[RPBE//rev-vdW-DF2] net ALD reaction MoI₄(g) + 4/3 SiH₃CH₃(g) → Mo(s) + 2 H₂(g) + 4/3 SiI₃CH₃(g) (remark: this method missed its lab check, putting depositions too far uphill): reaction energy (electronic) = -1.42 eV, reaction free energy ΔG(T = 200 °C, p_i = 1 bar for each gas) = -1.79 eV, reaction free energy ΔG(T = 300 °C, p_i = 1 bar for each gas) = -1.85 eV, reaction free energy ΔG(T = 400 °C, p_i = 1 bar for each gas) = -1.92 eV
[rev-vdW-DF2] the reaction RhCp(CO)2(g) → Rh(s) + 5/2 C2H2(g) + 2 CO(g) (remark: this method missed its lab check, putting depositions too far uphill): reaction energy (electronic) = 6.61 eV, reaction free energy ΔG(T = 200 °C, p_i = 1 bar for each gas) = 3.69 eV, reaction free energy ΔG(T = 300 °C, p_i = 1 bar for each gas) = 3.15 eV, reaction free energy ΔG(T = 400 °C, p_i = 1 bar for each gas) = 2.61 eV
[rev-vdW-DF2] reaction Ru(CH2CHCHCH2)(CO)3(g) + 11/2 O2(g) → Ru(s) + 7 CO2(g) + 3 H2(g) (remark: this method missed its lab check, putting depositions too far uphill): reaction energy (electronic) = -23.05 eV, reaction free energy ΔG(T = 200 °C, p_i = 1 bar for each gas) = -25.06 eV, reaction free energy ΔG(T = 300 °C, p_i = 1 bar for each gas) = -25.40 eV, reaction free energy ΔG(T = 400 °C, p_i = 1 bar for each gas) = -25.76 eV
[rev-vdW-DF2] reaction IrCl(CO)3(g) + 1/4 Si2H6(g) → Ir(s) + 1/2 SiCl2(g) + 3 CO(g) + 3/4 H2(g) (remark: this method missed its lab check, putting depositions too far uphill): reaction energy (electronic) = 1.80 eV, reaction free energy ΔG(T = 200 °C, p_i = 1 bar for each gas) = -0.30 eV, reaction free energy ΔG(T = 300 °C, p_i = 1 bar for each gas) = -0.70 eV, reaction free energy ΔG(T = 400 °C, p_i = 1 bar for each gas) = -1.09 eV